D022 NbAl$_3$, zirconium substitutional on niobium (Zr$_{Nb}$), sublattice concentration 1/9; LDA; near-Fermi-level density of states (DOS, window half-width ≈ 0.4 eV) 0.191 states/eV per atom
GeAlAsSe [P4/mmm]; GGA-PBE; near-Fermi-level density of states (DOS, window half-width ≈ 0.4 eV) 0.224 states/eV per atom
MoAl$_{12}$ [Im$\bar{3}$], (001) face, thickness t = 11.3 Å; GGA-PBEsol; average nearest-neighbor distance 2.685 angstrom; z$_{max}$ − z$_{min}$ of the slab's atomic positions 10.02 angstrom; smallest interatomic separation 2.622 angstrom
Mg$_2$CdPAs [P3m1], aluminum substitutional on cadmium (Al$_{Cd}$), sublattice concentration 1/6; PET-MAD-S 1.6 (machine-learned potential); ΔE$_{sub}$ -0.6 eV